DFT results

* Na3LiBe2S4 (space group Cm): HISS (remark: doubtful: it includes the strain energy of another functional's geometry) ΔH_mix relative to Na2BeS2 (Ibam) and Li2BeS2 (Ibam) 15.38 meV atom⁻¹